Simulation summary

crystal	symmetry	case	theory	density of states within about 0.2 eV of the Fermi level [states/eV per atom]	mean Fermi velocity [10⁵ m/s]	spin polarisation near the Fermi level [%]	largest spin moment on one atom [μB]	energy relative to the unstrained cell [meV/atom]	mean in-plane stress, positive in tension [GPa]
IrCoAl2	P4/mmm	under biaxial strain of +3% in the (001) plane	MS1	0.242	5.573	26.84	0.656	27.59	11.30